Calculated properties

Calculations on a Be_N center in trigonal V2N (P-31m, trigonal) (lowest-energy inequivalent site) with DFT-r2SCAN (remark: not checked against measurements) yield a solution energy (against bulk Be and N2) of 4.70 eV.

Calculations on cubic AlNi (Pm-3m, cubic) (sheared along [11-1] on (112), cell otherwise free to relax) with RPBE (remark: past the first instability in r2SCAN) yield a true shear stress (at 14% shear strain) of 8.28 GPa, a true shear stress (at 17.5% shear strain) of 10.4 GPa, a true shear stress (at 21% shear strain) of 12.3 GPa, a true shear stress (at 24.5% shear strain) of 13.7 GPa, a true shear stress (at 28% shear strain) of 14.3 GPa and a true shear stress (at 31.5% shear strain) of 14.2 GPa.

Calculations on the band of the antisymmetric Al-C stretch of CH3 bonded to Al (the lower in wavenumber of 2 such; 2 modes per cell) at the reacting site after the step O-SiMe3* + Al2Me6 → O-Al2Me5* + SiMe4 (earlier: SiMe3(NMe2) binds at O-H and loses NMe2 as HNMe2) on hydroxylated α-Al2O3(0001) (15.3 bridging OH/nm²) (slab model with a cell area of 1.4 nm²) with DFT-PBEsol (remark: such values missed their lab check in r2SCAN+rVV10; the product may have lower forms; less sure, as it couples to atoms that were held) yield a harmonic wavenumber (intensity-weighted mean) of 575 cm-1.

Calculations on the reaction TiCl4* → TiCl3* + Cl* on Al-terminated γ-TiAl(110) precovered with 8.8 Cl per nm² (periodic surface cell of 1.37 square nanometres) with harmonic transition-state theory on optB88-vdW//rev-vdW-DF2 (remark: the same calculation in rev-vdW-DF2 missed its lab check on clean surfaces' barriers; the layer has a lower arrangement that the search missed; the surface itself rearranges; the layer rearranges into a higher form than its reference, and a lower one may exist; the search may have missed a lower arrangement of the layer; may include a further rebuilding of the surface; the layer is metastable; only an estimate, as no saddle converged; may be too fast, as any rise to the separated fragments isn't counted) yield a log10 of the reaction probability per collision from the gas (300 °C, if the layer doesn't block it) of -24.6.

With r2SCAN+rVV10, we obtain for the band of the rock of NH2 bonded to Si (one mode per cell) at the reacting site after the step N-HfCl3* + N2H4 → N-HfCl2(NHNH2)* + HCl (earlier: HfCl4 binds at N-H and loses Cl as HCl) on (0001) surface of β-Si3N4 bearing 6.0 NH2 and 6.0 NH per square nanometer (slab model with a cell area of 1.5 nm²) (remark: the product may have lower forms; less sure, as it couples to atoms that were held) a share of the named motion in the band of 60 %.

With DFT-HSE06, we obtain for Cr on Sb's site in BiSbTe3 (P2/m) (an ordered alloy, with the pure elements as reservoirs) (remark: an unsure finite-size correction; a hybrid suits this metal reservoir poorly; not checked against measurements) a formation energy with Fermi level in mid gap of -0.71 eV, a most stable charge with Fermi level in mid gap of 0.00 e, a formation energy with Fermi level at valence band top (charge 0) of -0.71 eV and a formation energy with Fermi level at valence band top (charge -1) of -0.32 eV.

Calculations on the gas-phase dissociative ionization e⁻ + ScCl3(NMe3) → ScCl3⁺ + NMe3 + 2 e⁻ with ωB97M-V//ωB97X-D3(BJ) (remark: not checked against measurements) yield a thermochemical threshold energy at 0 K of 12.77 eV.

Calculations on the band of the umbrella of CH3 bonded to Si (3 modes per cell) at the reacting site before the step O-SiMe3* + MoO2Cl2 → O-MoO2Cl* + SiMe3Cl (earlier: SiMe3(NMe2) binds at O-H and loses NMe2 as HNMe2) on (101)-oriented alpha-cristobalite SiO2 with 4.9 Q3 Si-OH surface sites per nm² (slab model with a cell area of 1.6 nm²) with DFT-PBEsol (remark: such values missed their lab check in r2SCAN+rVV10) yield a harmonic wavenumber (intensity-weighted mean) of 1216 cm-1.

Calculations on the reaction AlH3I* → AlH3* + I* on Al/Cu-terminated θ-CuAl2(101) with rev-vdW-DF2 (remark: this method puts whole depositions too far uphill) yield a reaction energy (each species adsorbed separately) of -0.32 eV.

With binary-encounter-Bethe (BEB) theory on G0W0 levels//ωB97X-D3(BJ), we obtain for gaseous MgBr(OH) (name: bromo(hydroxo)magnesium) (remark: not checked against measurements) a total electron-impact ionization cross section at 12 eV of 0.467 Å², a total electron-impact ionization cross section at 15 eV of 2.11 Å², a total electron-impact ionization cross section at 20 eV of 4.36 Å², a total electron-impact ionization cross section at 30 eV of 7.04 Å², a total electron-impact ionization cross section at 50 eV of 8.88 Å² and a total electron-impact ionization cross section at 70 eV of 9.06 Å².

Calculations on an O atom (bonded to 1 In and 2 Ga; 3.05 Å from the defect) at interstitial H (charge -1; as a hydroxyl; nearest metals Zn at 2.4 Å, Ga at 2.4 Å, In at 2.7 Å, Zn at 2.8 Å and Zn at 2.8 Å) in a-InGaZnO (In:Ga:Zn = 1:3:2) with DFT-r2SCAN (remark: such values missed their lab check; a learned potential made the glass; metals trap two of the electrons, and in HSE06 such forms are almost never as stable as charge +1) yield a quadrupole coupling C_Q of ¹⁷O of 4.52 MHz and a field-gradient asymmetry η of 0.61.

With DFT-r2SCAN, we obtain for the recoil ejection of Ge from the surface of bare Ge(100) p(2x2) slab with tilted dimers (recoil direction 50° off the outward surface normal, random unblocked azimuth, given to an outermost Ge atom with 3 Ge-Ge bonds to the surface, 1.28 nm² supercell, 0 K) (remark: this method missed its lab check on differences between elements' cohesive energies) a frozen-atom removal energy (to take neutral Ge far away with every atom frozen) of 5.15 eV.

Calculations on the (Cr_i–Au_Si) defect complex in diamond cubic Si (Fd-3m, cubic) (charge 0, spin 3/2, about C3v symmetry, nucleus: Si with 3 Si at 2.35 to 2.36 Å, 1 Au at 2.50 Å and 1 Cr at 2.69 Å, 2.69 Å from the atom with the most spin, mean of 3 alike) with DD-PBE0 on HSE06 geometries (remark: may be spin-contaminated; sensitive to the k-mesh) yield a net spin on the atom (in its Voronoi cell) of -0.101 electrons.

Calculations on cubic Y2O3 (Ia-3, cubic) (C-type structure, uniaxial tensile stress along [100]) with DFT-r2SCAN yield a transverse strain (perpendicular to the load and to [010], at 15% tensile strain) of -3.7 % and a transverse strain (perpendicular to the load and to [010], at 17.5% tensile strain) of -3.9 %.

Calculations on the aqueous conversion of [GeF(H2O)2]⁺ (trigonal pyramidal, singlet) to [GeF(H2O)3]⁺ (seesaw, singlet) (water in the balanced reaction taken as liquid) with PBE0-D3(BJ)/SMD//B3LYP-D4 with no outer waters (remark: not checked against measurements) yield a standard Gibbs energy change at 25 °C of 4.3 kJ/mol.

With RPBE//rev-vdW-DF2, we obtain for adsorbed NH2NH on Ru(10-15) bearing 1.2 preadsorbed 2,4-dimethylpentadienyl (dmpd) groups per nm² (1.69 nm² cell, dmpd: 2,4-dimethylpentadienyl) (remark: the same calculation in rev-vdW-DF2 missed its lab check on clean surfaces) a formation energy (against NH3(g) and H2(g)) of 1.24 eV.

Calculations on the aqueous cleavage of the Al-N bond of Al(OH)2(H2O)-NH2 (a cluster model of AlN) by water (3 further explicit waters, in pure water, hydrolysis) with B3LYP-D4/C-PCM (remark: this method missed its lab check; the metal has fewer neighbors than in many solids, so may react far more easily than its film; the metal may hold too few waters; ωB97M-V's barriers on metals are below measured ones) yield a Gibbs energy rise at 25 °C (between the two points that set ωB97M-V's barrier) of 33.4 kJ/mol.

Calculations on an H atom (neighbours Zn at 1.65 Å (which has 3 O), Zn at 1.66 Å (3 O); nearest O at 2.59 and 2.65 Å) at an O vacancy holding one H (charge -1; as H on metal; the missing O was bonded to 1 In, 1 Ga and 2 Zn; nearest metals Zn at 1.9 Å, Zn at 2.0 Å, Ga at 2.0 Å, In at 2.2 Å and Zn at 2.8 Å) in amorphous In-Ga-Zn oxide (In:Ga:Zn = 1:3:6) with DFT-r2SCAN (remark: such values missed their lab check, which had only other elements; a learned potential made the glass; it may ionize in a larger cell; metals trap two of the electrons, and in HSE06 such forms are almost never as stable as charge +1) yield a quadrupole coupling C_Q of ²H of 0.089 MHz and a field-gradient asymmetry η of 0.10.

With DFT-HSE06, we obtain for Al on Sc's site next to F on O's site in cubic Sc2O3 (Ia-3) (in its lowest form at each charge) (remark: not checked against measurements) a change in formation energy at a hydrostatic volume change of -1.5% (charge -1, Fermi level at the valence band top) of -48 meV, a change in formation energy at a hydrostatic volume change of +1.5% (charge -1, Fermi level at the valence band top) of 38 meV, a change in formation energy at -2% biaxial strain in the (001) plane in the most favourable orientation (charge -1, Fermi level at the valence band top) of -165 meV, a change in formation energy at +2% biaxial strain in the (001) plane in the most favourable orientation (charge -1, Fermi level at the valence band top) of -72 meV, a change in formation energy at -1% strain under uniaxial stress along [110] in the most favourable orientation (charge -1, Fermi level at the valence band top) of -63 meV and a change in formation energy at +1% strain under uniaxial stress along [110] in the most favourable orientation (charge -1, Fermi level at the valence band top) of -33 meV.

Calculations on an O atom (of a hydroxyl; neighbours Zn at 1.93 Å (which has 4 O), Zn at 1.93 Å (4 O); H at 1.022 Å; 1.02 Å from the defect) at interstitial H (charge -1; as a hydroxyl; nearest metals Zn at 2.4 Å, Zn at 2.6 Å, Zn at 2.7 Å, Zn at 2.9 Å and Zn at 3.0 Å) in amorphous oxide of In and Zn in the atomic ratio 1:5 with LAK ΔSCF on r2SCAN geometries (remark: a learned potential made the glass; it may ionize in a larger cell; metals trap two of the electrons, and in HSE06 such forms are almost never as stable as charge +1; without the cell's charged background, about 0.2 eV higher per unit of positive charge) yield a core-level O 1s binding-energy shift (relative to its element's mean in the defect-free film) of 0.45 eV.

With DFT-r2SCAN, we obtain for an unsaturated Ge bond with Ge_2Si back-bonds near the SiO2/Si0.25Ge0.75(001) interface, Si0.25Ge0.75 being strain-free (0.5 Å into the Si0.25Ge0.75 from interface 2, total charge +1, reaction: Ge-H → bare Ge + H in a nearby bond) (remark: one path at one site in one model; the same calculation in HSE06 missed its lab check) an energy of the transition state relative to the neutral passivated site alone and a hole at the valence edge of Si0.25Ge0.75 of 2.74 eV.

With LAK on r2SCAN geometries, we obtain for an O atom (bonded to 2 In and 2 Zn; 3.15 Å from the defect) at an O vacancy (charge 0; the missing O was bonded to 1 In and 2 Ga; nearest metals Ga at 1.1 Å, Ga at 1.7 Å, In at 2.6 Å, In at 3.0 Å and Zn at 3.3 Å) in a-InGaZnO (In:Ga:Zn = 2:1:1) (remark: such values missed their lab check; a learned potential made the glass) a quadrupole coupling C_Q of ¹⁷O of 3.56 MHz.

With DFT-r2SCAN, we obtain for a near-interface V_C at the polar faces of 4H-SiC under nitrided SiO2 (6.4 Å into the 4H-SiC from interface 1, the Si face, (0001), of 4H-SiC against nitrided SiO2, at a site bonded to 4 Si, Fermi level at the VBM of 4H-SiC, against graphite) (remark: one site in one model; not checked against measurements) a formation energy (charge +2) of 2.32 eV, a formation energy (charge +1) of 3.35 eV, a formation energy (charge 0) of 4.59 eV, a formation energy (charge -1) of 6.87 eV and a formation energy (charge -2) of 9.31 eV.

Calculations on a Ga atom (bonded to 5 O; to 6 O without the defect; 2.07 Å from the defect) at an O vacancy (charge +2; the missing O was bonded to 1 In and 3 Ga; nearest metals Ga at 2.1 Å, Ga at 2.2 Å, Ga at 2.3 Å, In at 2.5 Å and Ga at 3.1 Å) in a-InGaZnO (In:Ga:Zn = 1:4:1) with DFT-r2SCAN (remark: not checked against measurements; a learned potential made the glass; includes a lasting rearrangement of the glass; without the cell's charged background, about 0.2 eV higher per unit of positive charge; with the core hole its sign may differ) yield an initial-state Ga 1s binding-energy shift (relative to its element's mean in the defect-free film) of 0.34 eV and an initial-state Ga 1s binding-energy shift (relative to the same atom without the defect) of -0.01 eV.

With DFT-PBEsol, we obtain for Pca2₁ Hf0.5Zr0.5O2 with La on 9.38% and V on 9.38% of the cation sites (zero stress, one Hf13Zr13La3V3O64 special quasirandom structure (SQS)) (remark: not checked against measurements; the polar phase is strongly distorted) a calculated band gap (counting any defect levels) of 2.09 eV.

With DFT (LDA), we obtain for polar o-Hf0.5Zr0.5O2 co-doped with cation-site Ta (12.5%) and anion-site N (6.25%) (0 GPa, one Hf14Zr14Ta4O60N4 quasirandom supercell, spatially uniform +P to −P switching, cross-plane oxygen motion through Pbcm) (remark: the same calculation in r2SCAN+rVV10 missed its lab check; real films switch at far lower fields) an intrinsic coercive field from the path's steepest slope (forward) of 17.1 MV/cm and an intrinsic coercive field from the path's steepest slope (backward) of 17.5 MV/cm.

Calculations on the (N_O–N_O) defect complex in monoclinic ZrO2 (P2_1/c, monoclinic) (charge +3, spin 1/2, on the O site with 3 Zr at a mean 2.09 Å and the O site with 3 Zr at a mean 2.09 Å, about C1 symmetry, nucleus: Zr with 5 O at 2.01 to 2.13 Å and 2 N at 2.30 to 2.36 Å, 2.3 Å from the atom with the most spin) with DFT-HSE06 (remark: the isotropic part is numerically unsure by about 3 MHz; the isotropic part lacks core polarization) yield a principal ⁹¹Zr hyperfine value (smallest in size) of 1.80 MHz, a principal ⁹¹Zr hyperfine value (middle in size) of 33.5 MHz and a principal ⁹¹Zr hyperfine value (largest in size) of 37.3 MHz.

With r2SCAN+rVV10, we obtain for the reaction In(CH3)3(g) → In(CH3)2* + CH3* (dissociative adsorption; In(CH3)2 goes to the P atom and CH3 to the Ga atom) at two bonded surface atoms (bare Ga and bare P) on clean GaP(110) surface (computational cell spanning 1.25 nm^2) a change in the cell's outward dipole (with the products adsorbed, from the surface before the step) of 0.42 e Å.

With DFT-HSE06, we obtain for interstitial H near the interface of GeO2 on Ge(111) (5.8 Å into the amorphous GeO2 from interface 1, bonded to 1 O at charge +1, bonded to 1 O at charge -1) (remark: one site in one model; one charge is only metastable; includes a wider rearrangement of the stack; the H stays a proton, with its electrons on the stack's own atoms; its depth differs with its charge; this method missed its lab check; includes rebonding) a mass-weighted displacement ΔQ between the charge states (+1/0) of 21.2 amu^½ Å.

With r2SCAN on r2SCAN+rVV10 geometries, we obtain for a C atom (bonded to 3 H and C; C-C 1.48 Å) of intact adsorbed acetylacetone (enol) on hydroxyl-covered anatase TiO2(001) with a terminal OH density of 4.7 × 10¹⁴ cm⁻² (0.78 nm⁻² coverage) (remark: the real surface's full reconstruction is left out) a Bader charge of C (ground state) of 0.07 e, a Bader charge of C (with the core hole, counting its charge) of -1.10 e and an adsorbate's gain of Bader electrons with the core hole (which overstates the charge transfer) of 0.08.

With DFT-r2SCAN, we obtain for a La_Hf center in orthorhombic HfO2 (Pca2_1, orthorhombic) (spin state with total moment 3 μB for defect charge +2 and 2 μB for defect charge +1) (remark: the same atoms are lower as another defect; the spin is unsure; one charge would lose its carrier to a band; such energies were too low in their lab check) a vertical emission energy if radiative (electron capture at charge +2) of 4.25 eV and a vertical photoionization energy (hole release from charge +2) of 0.68 eV.

With DFT-PBEsol, we obtain for a Sb adatom on Ta(100) (remark: not checked against measurements) an adsorption energy from the free atom (negative if bound) of -5.832 eV.